Computed values

* Mn3Fe4 (space group R3m): MEAM (force field) (remark: not the ground state) incompressibility 156 GPa
* Sc3SiC (space group No. 221), substitutional Ge on the Si site (Ge_{Si}), substituted fraction x = 1/7: GAM (remark: doubtful: it includes the strain energy of another functional's geometry) substitutional energy -0.45 eV